Crystal & Symmetry & System & Method & Result \\
\hline
Sr2AuBi & P4/mmm & neutral Au interstitial, 32-atom cell & r²SCAN & density of states within about 0.4 eV of the Fermi level 0.281 states/eV per atom \\
beta-diindium trisulfide & - & Ga$_\text{In}$ (site 1 of 3), 1 out of 16 & r2SCAN+D3(BJ) & substitution energy 0.32 eV \\